{"compound": "the reaction NH2* → NH* + H* on W(110)", "method": "optB88-vdW//rev-vdW-DF2", "remark": "not checked against measurements", "energy of reaction with all species adsorbed separately [eV]": -0.92}
{"compound": "the reaction AlF* + H* → Al* + HF* on Mo(110)", "method": "r2SCAN+rVV10//rev-vdW-DF2", "remark": "this method puts whole depositions too far uphill", "energy of reaction with all species adsorbed separately [eV]": 2.50}
{"compound": "clean Ru(0001) surface", "system": "reaction Hf(NMe2)4 → C8H23HfN4* + H* (by C-H scission; Hf(NMe2)4 = tetrakis(dimethylamido)hafnium) at a full inhibitor layer of trimethoxy(propyl)silane (bound by Si(nPr)(OMe)3 → SiC6H15O3* + ½ H2; 1.9 per nm²), less one molecule per cell,, 1.57 nm² cell", "method": "optB88-vdW//r2SCAN+rVV10", "remark": "not checked against measurements", "energy of the adsorbed products relative to the separated reactants [eV]": -2.06}
{"compound": "Si0.5Ge0.5(100)(2×1) with one Cl per dimer atom", "system": "etch step (*Ge)GeCl3 → *GeCl + GeCl2(g) (GeCl2 leaving; once the site has reacted with 2 Cl2), at a site where one Ge atom starts bonded to Cl at 2.17, Cl at 2.17, Cl at 2.18, Ge at 2.57 Å, 1.22 nm² cell", "method": "RPBE//r2SCAN+rVV10", "remark": "not checked against measurements; includes the strain of a crowded layer; one random arrangement of the alloy", "ΔE to the adsorbed final state, prior to desorption [eV]": -1.12}
{"compound": "Br loss from TaNBr4* to give TaNBr3* and Br* on the N-terminated (10-11) facet of epsilon-TaN", "method": "r2SCAN+rVV10//rev-vdW-DF2", "remark": "this method puts whole depositions too far uphill", "energy of reaction with all species adsorbed separately [eV]": -1.44}
{"compound": "surface reaction chd(ads) → cyclo[CH2CHCHCHCHCH](ads) + H(ads) on Rh(211)", "system": "chd: 1,3-cyclohexadiene", "method": "r2SCAN+rVV10//rev-vdW-DF2", "remark": "not checked against measurements; the slab's lower magnetic state isn't used", "energy of reaction with all species adsorbed separately [eV]": -0.40}
{"compound": "dried a-SiO2 substrate with strained Si exposed at the surface and free OH at 1.4 groups/nm²", "system": "reaction RuO4 → RuO4* (with its Ru=O added across a bond of the surface's Si, which opens), 1.45 nm² cell", "method": "rev-vdW-DF2//r2SCAN+rVV10", "remark": "not checked against measurements; one patch of a glass that a learned potential made; the slab has a lower form", "energy of the adsorbed products relative to the separated reactants [eV]": -0.73}
{"compound": "reaction Ir(acac)(CO)2* + O* → Ir(acac)(CO)* + CO2* on Ir(211)", "system": "acac: acetylacetonate", "method": "RPBE//rev-vdW-DF2", "remark": "this method puts whole depositions too far uphill", "energy of reaction with all species adsorbed separately [eV]": 0.54}
{"compound": "*SiH2Cl → *SiHCl + *H over Cu(111)", "method": "r2SCAN+rVV10//rev-vdW-DF2", "remark": "not checked against measurements", "energy of reaction with all species adsorbed separately [eV]": 0.06}
{"compound": "CH2NH2(ads) → CHNH2(ads) + H(ads) on Si-terminated NbSi2(10-12)", "method": "RPBE//rev-vdW-DF2", "remark": "not checked against measurements; the surface itself rearranges", "energy of reaction with all species adsorbed separately [eV]": 0.40}
{"compound": "amorphous Al2O3 film surface with an areal OH density of 7.2/nm²", "system": "reaction APTES → C9H22NO3Si* + H* (by N-H scission; APTES = (3-aminopropyl)triethoxysilane), 1.11 nm² cell", "method": "r2SCAN+rVV10", "remark": "not checked against measurements; one patch of a glass that a learned potential made; the slab has a lower form", "energy of the adsorbed products relative to the separated reactants [eV]": -0.99}
{"compound": "*CHNC(CH3)NC → *CNC(CH3)NC + *H over Ni(111)", "method": "rev-vdW-DF2", "remark": "not checked against measurements", "energy of reaction with all species adsorbed separately [eV]": -0.72}
{"compound": "Ti(NH)F2(ads) → TiNF2(ads) + H(ads) on TiN(100) with mixed N/Ti termination", "method": "RPBE//rev-vdW-DF2", "remark": "this method puts whole depositions too far uphill", "energy of reaction with all species adsorbed separately [eV]": 0.84}
{"compound": "SiH3SiH2(ads) → SiH3(ads) + SiH2(ads) on mixed-terminated (Ni/Si) NiSi(111)", "method": "r2SCAN+rVV10//rev-vdW-DF2", "remark": "not checked against measurements", "energy of reaction with all species adsorbed separately [eV]": -0.69}
{"compound": "the reaction Mo(NH3)F* → Mo(NH2)F* + H* on Mo/N-terminated β-Mo2N(001)", "method": "optB88-vdW//rev-vdW-DF2", "remark": "this method puts whole depositions too far uphill", "energy of reaction with all species adsorbed separately [eV]": -1.17}
{"compound": "the reaction CCC* → C2* + C* on Al/Ir-terminated IrAl(110)", "method": "optB88-vdW//rev-vdW-DF2", "remark": "not checked against measurements", "energy of reaction with all species adsorbed separately [eV]": -0.20}
{"compound": "Si(111) with chlorine termination", "system": "reaction Si2H6(g) + Cl* → SiH3* + SiH3Cl(g) (exchange with a surface group; the two bonds swap partners) at a surface Si atom, 1.15 nm² cell", "method": "HSE06-D3(BJ)//r2SCAN+rVV10", "remark": "not checked against measurements", "E_rxn (non-interacting reactants to non-interacting products) [eV]": -0.34}
{"compound": "CH3C(CH)CH3* → CH3C(CH)CH2* + H* on the Si-terminated (10-11) surface of hexagonal MoSi2", "method": "RPBE//rev-vdW-DF2", "remark": "not checked against measurements", "energy of reaction with all species adsorbed separately [eV]": -0.18}
{"compound": "dissociation of adsorbed CH3N(CH2)CHCHN(CH2)CH3 into adsorbed CH3N(CH2)CHCN(CH2)CH3 and an adsorbed H atom on Ni-terminated δ-Ni2Si(100) (axes b < a < c)", "method": "r2SCAN+rVV10//rev-vdW-DF2", "remark": "not checked against measurements", "energy of reaction with all species adsorbed separately [eV]": 1.02}
{"compound": "amorphous Si3N4 with 4.3 NH2 and 4.3 NH per nm²", "system": "reaction N-H* + Ru(EtCp)2 → N-Ru(EtCp)* + EtCpH (Ru(EtCp)2 = bis(ethylcyclopentadienyl)ruthenium) at a full inhibitor layer of butyltrihydroxysilane (bound by Si(nBu)(OH)3 + NH2* → SiC4H11O3* + NH3; 3.4 per nm²), less one molecule per cell,, 1.16 nm² cell", "method": "optB88-vdW//r2SCAN+rVV10", "remark": "not checked against measurements; its edge-sharing tetrahedra may be unusually reactive; one patch of a glass that a learned potential made; the reference layer relaxed to a lower form; the slab has a lower form", "energy of the adsorbed products relative to the separated reactants [eV]": 1.24}